- NbOICl2 in C2: HSE calculated band gap E_g 2.0 eV
- rhombohedral AgAuPdPt in R3m: r²SCAN calculated band gap E_g 0.0 eV